Calculated properties

1. V3BC in Cmcm, #63: r²SCAN net moment 0.00 μB/atom
2. zirconium tantalum sulfide ZrTa2S6 in P-31m, #162: GGA-PBE net moment 0.00 μB/atom
3. Be2As2O7 in P-3, #147: r2SCAN+rVV10 net moment 0.00 μB/atom
4. sodium copper vanadium selenide NaCu2VSe4 in Ama2, #40: r2SCAN+rVV10 net moment 0.00 μB/atom
5. Ta3W2Ni2Os intermetallic in Pmma, #51: GGA-PBE net moment 0.00 μB/atom
6. strontium manganese rhenium oxide Sr10Mn7Re8O44 in R-3, #148: r2SCAN+U (remark: the magnetic order is undecided) net moment 0.19 μB/atom
7. cobalt chromium oxide Co2Cr3O8 in R-3m, #166: r²SCAN net moment 0.00 μB/atom
8. lanthanum carbide LaC9 in P-3m1, #164: r²SCAN net moment 0.00 μB/atom
9. sodium gadolinium actinium telluride Na2GdAcTe4 in Cccm, #66: r2SCAN+rVV10 net moment 0.00 μB/atom
10. NiPd intermetallic in R-3m, #166: r²SCAN net moment 0.57 μB/atom
11. strontium copper palladium oxide SrCu2PdO4 in P4/mmm, #123: r²SCAN net moment 0.01 μB/atom
12. sodium strontium phosphide NaSrP in P6_3mc, #186: GGA-PBE net moment 0.00 μB/atom
13. Ti3Mn3GeAs2 in P-62m, #189: r²SCAN net moment 0.86 μB/atom
14. MnFeIr4 intermetallic in P4/mmm, #123: GGA-PBE net moment 0.00 μB/atom
15. CaAuBi intermetallic in P6_3mc, #186: r2SCAN+rVV10 net moment 0.00 μB/atom
16. Hf5NiSb3 in P63/mcm: r²SCAN net moment 0.00 μB/atom
17. Tm2Te4O11 in C2/c, #15: r2SCAN+rVV10 (remark: 4f moments left out) net moment 0.00 μB/atom
18. lanthanum rhodium arsenide LaRhAs in I4_1md, #109: r²SCAN net moment 0.00 μB/atom
19. TmMg5In3 in Amm2: r²SCAN (remark: 4f moments left out) net moment 0.00 μB/atom
20. NbRe intermetallic in Pm-3m, #221: r²SCAN net moment 0.00 μB/atom
21. Rb3VCl6 in R-3m: r2SCAN+U net moment 0.00 μB/atom
22. manganese gallium phosphide MnGaP2 in I-42d, #122: r²SCAN net moment 1.00 μB/atom
23. MgH2 in Fd-3m: HSE net moment 0.00 μB/atom
24. radium telluride RaTe2 in I4/mcm, #140: r2SCAN+rVV10 net moment 0.00 μB/atom
25. silver rhodium sulfide AgRhS2 in R-3m, #166: r2SCAN+rVV10 net moment 0.00 μB/atom
26. Ca2Pt2Zn intermetallic in Cmmm, #65: r²SCAN net moment 0.00 μB/atom
27. layered perovskite Sr2RuO4 in I4/mmm: r²SCAN (remark: the magnetic order is undecided) net moment 0.29 μB/atom
28. cesium potassium vanadium sulfide CsKV2S4 in I-4, #82: GGA-PBE net moment 0.50 μB/atom
29. K2PdAs2 in Cmcm: GGA-PBE net moment 0.00 μB/atom
30. Cs10Fe2O3Se5 in P-3m1, #164: r2SCAN+rVV10 net moment 0.00 μB/atom
31. cesium bismuth copper chloride Cs2BiCuCl6 in R-3m, #166: r2SCAN+rVV10 net moment 0.00 μB/atom
32. yttrium copper mercury telluride Y2Cu2HgTe5 in R3m, #160: r²SCAN net moment 0.00 μB/atom